According to HSE06 on r²SCAN geometries, an O atom (bonded to 3 In and 1 Zn; 3.28 Å from the defect) at an O vacancy (charge +2; the missing O was bonded to 2 In and 1 Ga; nearest metals In at 2.4 Å, Ga at 2.5 Å, In at 2.6 Å, Ga at 3.2 Å and In at 3.4 Å) in low-density amorphous InGaZnO$_{4}$ (5.24 g/cm³) (remark: such values missed their lab check; a learned potential made the glass) has a nuclear quadrupole coupling constant C_Q of ¹⁷O of 3.17 MHz.

According to r²SCAN ΔSCF on r²SCAN+rVV10 geometries, a C atom (in a molecule with no bond to the surface; bonded to 2 H, C and P) of intact adsorbed BuPO3H2 on CH$_{3}$-functionalized a-SiO$_{2}$ with 4.1 Si-CH$_{3}$ sites per nm² (coverage 0.69 per nm²) (remark: not checked against measurements; one small patch, and a learned potential made the glass) has a core-level C 1s binding-energy shift (relative to C bonded to 2 H, C and P in gaseous BuPO3H2) of -1.08 eV, an initial-state part of the C 1s shift (relative to C bonded to 2 H, C and P in gaseous BuPO3H2) of -0.37 eV and a final-state (screening) part of the C 1s shift (relative to C bonded to 2 H, C and P in gaseous BuPO3H2) of -0.71 eV.

At the r²SCAN level, a Cl$_{P}$ center in zinc-blende AlP (charge +2) shows a distance between Cl and its 4 nearest Al neighbours of 2.66 Å and a spring constant along the Cl–Al axis for each of the 4 nearest Al atoms of -0.7 eV/Å².

According to transition-state theory on r²SCAN+rVV10, bis(ethylcyclopentadienyl)ruthenium adsorbed on a full inhibitor layer of hexafluoroacetylacetone (enol) (bound by Hhfac → C5HO2F6* + ½ H2; 2.7 per nm²) on bare Cu(111) slab (1.48 nm² cell) (remark: not checked against measurements; the inhibitors move aside, over an unknown barrier; with estimated vibrations) has an E$_{a}$(molecular desorption, 250 °C) in the Arrhenius rate law of 0.59 eV, a log10 of the frequency factor for molecular desorption in s⁻¹ at 250 °C of 18.2, a log10 of the first-order rate constant for molecular desorption in s⁻¹ at 150 °C of 11.2 and a log10 of the first-order rate constant for molecular desorption in s⁻¹ at 250 °C of 12.6.

At the ωB97M-V//r²SCAN+rVV10 level, the reaction TiCl4 → TiCl3* + Cl* on amorphous Al$_{2}$O$_{3}$ surface with an OH density of 7.2 nm⁻² (1.11 nm² cell) (remark: r2SCAN+rVV10 missed its lab check on barriers; an unconfirmed saddle; one patch of a glass that a learned potential made; other bonds change too; the saddle may be that of another motion; the slab has a lower form) shows a barrier height measured from the adsorbed state of 0.38 eV and an E$_{TS}$ relative to the separated reactants of -1.33 eV.

According to r²SCAN ΔSCF on r²SCAN+rVV10 geometries, an O atom (in C2H5O; bonded to C, and to Al and Ru of the surface) of reacted Si(OEt)4 (split into C6H15O3Si (on Al and Ru) and C2H5O (on Al and Ru)) on pristine RuAl(110) (coverage 1.00 per nm²) (remark: its lab check passed, but had no case like this; other products may be lower) has an O 1s binding energy (referenced to the Fermi level, calibrated to one measured line) of 531.16 eV.

According to rev-vdW-DF2//r²SCAN+rVV10, the reaction Mo(hfac)2* + Hhfac(g) → Mo(hfac)3* + 0.5 H2(g) at the added Mo atom (originally bonded to 4 Mo) on (110) surface of molybdenum with one adatom (1.75 nm² cell) (remark: not checked against measurements; a state may be metastable; crowded by its periodic images; its electronic state is in doubt) has a reaction energy of the ligand's uptake of -2.55 eV.

According to r²SCAN ΔSCF on r²SCAN+rVV10 geometries, a Co atom (bonded to 5 C and Co; one of 2 alike) of gaseous dicobalt hexacarbonyl tert-butylacetylene (CCTBA) (isolated molecule) (remark: less sure for a transition metal in a compound) has a core-level Co 2p3/2 binding-energy shift (relative to Co bonded to 7 C in gaseous CoCp(CO)2) of 0.37 eV, an initial-state part of the Co 2p3/2 shift (relative to Co bonded to 7 C in gaseous CoCp(CO)2) of 1.18 eV and a final-state (screening) part of the Co 2p3/2 shift (relative to Co bonded to 7 C in gaseous CoCp(CO)2) of -0.81 eV.